{"formula": "SnSiO4", "sg": "Imm2", "xc": "PBE", "me* [m0]": 0.76}
{"formula": "Sn2Ge3SiN8", "sg": "Pm", "xc": "PBE", "minimum distance from Sn to its nearest neighbors [angstrom]": 1.991, "maximum first-shell bond length around tin [angstrom]": 2.110}
{"formula": "ordered Sc0.8In0.2N", "sg": "R-3m", "case": "+2% biaxial strain in the (0001) plane, other dimensions held", "xc": "LDA", "me* [m0]": 0.38}
{"formula": "AlInGa6As8", "sg": "I-42m", "case": "+0.5% uniaxial strain along [100]", "xc": "LDA", "harmonic mean of the directional hole effective masses [m0]": 0.082, "strain energy [meV/atom]": 0.119, "uniaxial stress (tension positive) [GPa]": 0.386}
{"formula": "lead strontium titanium oxide (PbSrTi2O6)", "sg": "P4mm", "xc": "SevenNet-l3i5 (machine-learned potential)", "lowest zone-center optical phonon frequency (negative if imaginary) [1/cm]": -73.82}
{"formula": "Ti2CN", "sg": "P3m1", "case": "+1.2% uniaxial strain along [0001]", "xc": "PBE", "calculated VBM–CBM gap [eV]": 0.0}
{"formula": "zirconium(IV) sulfide", "sg": "P-3m1", "case": "-1% biaxial strain in the (0001) plane", "xc": "GW (G₀W₀@PBEsol)", "remark": "doubtful: the step to a band edge, which was taken from another method's bands, may not hold here", "calculated VBM–CBM gap [eV]": 1.4, "expt.": "unstrained ZrS2 (1T, P-3m1): band gap = 1.68 eV"}
{"formula": "lithium niobium bismuth oxide (Li2NbBiO6)", "sg": "R3", "xc": "PBE", "me* [m0]": 0.66}
{"formula": "Ni-Al-Pb compound Ni7Al2Pb2", "sg": "P-6m2", "xc": "MACE-MPA-0 (machine-learned potential)", "GH [GPa]": 27.83, "Hill Young's modulus EH [GPa]": 77.75, "elastic stiffness constant C11 [GPa]": 190.2, "elastic stiffness constant C12 [GPa]": 129.5, "elastic stiffness constant C13 [GPa]": 74.85, "elastic stiffness constant C33 [GPa]": 199.7}
{"formula": "InBNAs", "sg": "P3m1", "xc": "r²SCAN+rVV10", "density ρ [g/cm3]": 5.525, "mean nearest-neighbour distance [angstrom]": 2.127, "cell length a [angstrom]": 2.697, "average nearest-neighbor distance at the 9-coordinate In site [angstrom]": 2.909}
{"formula": "tantalum metal", "sg": "Im-3m", "case": "+2.4% uniaxial strain along [110]", "xc": "r²SCAN", "density ρ [g/cm3]": 16.46, "mean nearest-neighbour distance [angstrom]": 2.844, "minimum distance from Ta to its nearest neighbors [angstrom]": 2.844, "maximum first-shell bond length around tantalum [angstrom]": 2.903, "mean transverse normal strain [%]": -0.757, "expt.": "unstrained Ta (Im-3m): density = 16600 kg/m³ (at STP)"}
{"formula": "ordered Bi2Te1.5Se1.5", "case": "sheet", "xc": "PBEsol", "calculated direct band gap [eV]": 1.194}